At the DFT-PBE level, Mg₃InGaO₆ in R3m, #160 (remark: doubtful: it includes the strain energy of another functional's geometry) shows a ΔHf of -2.22 eV/atom.
According to BLYP, a 2D form of tantalum ditelluride has a work function φ of 4.16 eV.
According to DFT-PBEsol, a sheet of Au3Ga3S2Se4 has a density of states N(E) averaged over approximately EF ± 0.2 eV of 0.455 states/eV per atom.
At the MACE-MPA-0 (machine-learned potential) level, Ge₂ZrHfO₆ in Amm2, #38 shows a mean atomic volume of 14.5 Å3/atom.
According to WC, Ga₂Al₂SnO₈ in C2/m, #12 (remark: doubtful: it includes the strain energy of another functional's geometry) has a ΔHf of -2.27 eV/atom.
At the optB88-vdW level, 2H-tungsten diselenide shows a wavenumber of the lowest-lying optical phonon at the Brillouin zone centre (negative if imaginary) of 30.99 cm-1.
At the DFT-PBE level, SbP₅As₆ in Cm, #8 shows a mean atomic volume of 23.7 Å3/atom.
According to DFT-PBEsol, K₃W₄O₁₂ in Im3̄m, #229 (at 12 GPa) has a mean atomic volume of 11.8 Å3/atom.
At the MACE-MPA-0 (machine-learned potential) level, TaWCN in Pmm2 (+2% biaxial strain in the (001) plane) shows a strain energy per atom of 15.85 meV/atom and a mean in-plane stress σ∥ (positive = tensile) of 11.68 GPa.
According to PBE+U, CrSbO₃ in R3c, #161 has a ΔHf of -1.96 eV/atom.
According to MACE-MPA-0+D3(BJ) (machine-learned potential), InGaS₂ in P6̄m2, #187 has a wavenumber of the lowest-lying optical phonon at the Brillouin zone centre (negative if imaginary) of 17.10 cm-1.
According to SevenNet-l3i5+D3(BJ) (machine-learned potential), BST50 in Fm3̄m, #225 has a mean atomic volume of 12.5 Å3/atom.
According to DFT-r2SCAN, Y₂Ag₃CrF₁₂ in P3, #143 has a largest atomic spin magnetic moment of 2.910 μ_B.
According to DFT-PBE, ZrNb₂TaN₄ in Cm, #8 has a ΔHf of -1.07 eV/atom.
According to Stillinger-Weber (force field), Cd₄Zn₄Te₇Se in P3m1, #156 has an elastic stiffness c44 of 19.23 GPa.
At the PET-OMat-S+D3(BJ) (machine-learned potential) level, BaCd₂PAs in P4mm, #99 (remark: without LO-TO splitting) shows a highest optical phonon frequency at Γ of 279 cm-1.
At the GFN1-xTB (tight binding) level, In3Al2NP4 in R3m shows an arithmetic mean of the Voigt and Reuss shear moduli of 26.61 GPa, a Young's modulus E in the Hill approximation of 70.53 GPa, an elastic stiffness c11 of 109.5 GPa, an elastic stiffness c12 of 50.90 GPa, an elastic stiffness c13 of 42.12 GPa and an elastic stiffness c33 of 115.4 GPa.
According to PBE+rVV10L, GeSi₅N₈ in F4̄3m, #216 has a mean atomic volume of 8.7 Å3/atom.
At the PET-OMat-S (machine-learned potential) level, Hf₂ZrMoC₄ in C2/m, #12 shows a mean atomic volume of 12.0 Å3/atom.
According to DFT-PBE, Pr₂CrIr₅C₂ in P4/mbm, #127 has a ΔHf of 0.13 eV/atom.
At the DFT-PBE level, Mg₄ZnO₅ in R3̄m, #166 (+1.5% biaxial strain in the (10-10) plane) shows a mean atomic volume of 9.9 Å3/atom.
According to PET-MAD-S 1.6 (machine-learned potential), Au₃Ag₃In₂ in Pmm2, #25 has a mean atomic volume of 18.9 Å3/atom.
According to MACE-MPA-0 (machine-learned potential), RuWO5 in Amm2 (+3.38% shear strain between [010] and [001]) has a strain energy per atom of 0.941 meV/atom and a shearing stress of 0.610 GPa.
According to MS2, Zr2TiNbC2Si2 in Pmm2 (+0.8% biaxial strain in the (010) plane) has a density of states N(E) averaged over approximately EF ± 0.2 eV of 0.502 states/eV per atom.